PBEsol predicts that Zr replacing Cu at the (211) twin in θ CuAl<sub>2</sub> (area per solute atom of 0.74 nm²) (remark: not checked against measurements; a lower, rearranged form isn't counted; the solute relaxes over 1 Å off that site) has a minimum segregation energy over all sites, relative to a substitutional site in bulk CuAl<sub>2</sub> (negative if bound) of -1.00 eV.
r2SCAN gives substitutional W at an Al site of the coincidence interface joining Al-terminated θ-phase CuAl<sub>2</sub>(001) to Ta-terminated WC-structured TaN(0001) (substituting at the most open Al lattice site, areal density one solute per 1.08 nm², 3:15 cell matching, rotation angle 15°, TaN in-plane strains of 0.1% and -3.7%) (remark: not checked against measurements; an idealized interface, with no sites tried inside the TaN) an energy of the segregated solute minus that of the solute on a substitutional site in bulk CuAl<sub>2</sub> of -0.40 eV.
r2SCAN predicts that Ru replacing Cu at the coincident-site interface formed by Al-terminated θ-CuAl<sub>2</sub>(001) and O-terminated α-quartz SiO<sub>2</sub>(0001) (substituting on the most compressed Cu site, one solute atom per 1.08 nm², matched at 3:5 surface cells, rotated by 15°, SiO<sub>2</sub> strained by 3.5% and -0.4%) (remark: not checked against measurements; an idealized interface, with no sites tried inside the SiO2; the partner has distorted) has an energy of the segregated solute minus that of the solute on a substitutional site in bulk CuAl<sub>2</sub> of 0.22 eV.
r2SCAN gives Sn-for-Cu substitution at the Al-terminated θ-CuAl<sub>2</sub>(001)‖TiN(001) coincidence interface (one solute atom per 0.72 nm², with TiN strained 0.3% and 0.3% to fit a 1:4 surface-cell match at 0° rotation) (remark: not checked against measurements; an idealized interface, with no sites tried inside the TiN; the solute relaxes over 1 Å off that site) a minimum segregation energy over all sites, relative to a substitutional site in bulk CuAl<sub>2</sub> (negative if bound) of -0.05 eV.
r2SCAN gives Ru substituting for Al at the coincidence interface of Al-terminated θ-CuAl2(001) with Ti(0001) (substituting on the most compressed Al site, solute coverage 1 atom/1.08 nm², coincidence of 3:15 surface cells, twist angle 15°, in-plane strain in Ti of 0.1% and -3.6%) (remark: not checked against measurements; an idealized interface, with no sites tried inside the Ti; the partner has distorted; the host has moments that may be an artifact; the interface was relaxed in a higher electronic state) an energy of the segregated solute minus that of the solute on a substitutional site in bulk CuAl<sub>2</sub> of -0.61 eV.